Simulation summary

According to r2SCAN, LiLaS2 in P21/c has an isochoric specific heat at 298 K of 0.428 J/(g K). According to r2SCAN, BaSr₁₁Al₄O₁₆F₄ in P422 has an isochoric specific heat at 298 K of 0.477 J/(g K). At the r2SCAN+U level, Cs3MnF7 in P4/mbm shows an isochoric specific heat at 298 K of 0.407 J/(g K). At the r2SCAN level, Ca₄GeN₄ in P2₁/c shows an isochoric specific heat at 298 K of 0.626 J/(g K).